{"formula": "3R-molybdenum disulfide", "sg": "No. 160", "case": "Cr_i defect", "xc": "r²SCAN+rVV10", "Cr–S nearest-neighbour bond length for charge +2 [angstrom]": 2.38, "Cr–S nearest-neighbour bond length for charge 0 [angstrom]": 2.36}
{"formula": "ordered GeSe0.75S0.25", "sg": "No. 2", "case": "Cr_i defect, ordered phase of the alloy", "xc": "r²SCAN+rVV10", "Cr–S nearest-neighbour bond length for charge +3 [angstrom]": 2.33, "Cr–S nearest-neighbour bond length for charge +2 [angstrom]": 2.34, "Cr–S nearest-neighbour bond length for charge +1 [angstrom]": 2.28, "Cr–S nearest-neighbour bond length for charge 0 [angstrom]": 2.27}
{"formula": "1T-hafnium disulfide", "sg": "No. 164", "case": "Cr_i defect", "xc": "r²SCAN+rVV10", "remark": "this charge state isn't settled", "Cr–S nearest-neighbour bond length for charge +3 [angstrom]": 2.46, "Cr–S nearest-neighbour bond length for charge +2 [angstrom]": 2.48, "Cr–S nearest-neighbour bond length for charge +1 [angstrom]": 2.55}